DFT results

SnGeTi2O8 in No. 47, +1.6% uniaxial strain along [001], other dimensions held / DFT-PBE / calculated band gap 1.25 eV